DFT results

Q: What does PBEsol give for the (100) surface plane of LaSi2TaO8 in I-4m2, No. 119 (slab thickness = 3.4 Å)?
A: The E_vac − E_VBM is 6.74 eV.

Q: What does r²SCAN+rVV10 give for a freestanding sheet of alpha-molybdenum ditelluride (layer count 1)?
A: The E_vac − E_VBM is 5.04 eV.
In experiments on MoTe2 (P63/mmc), the ionisation energy is 4.9 eV ((0001) face, photoemission).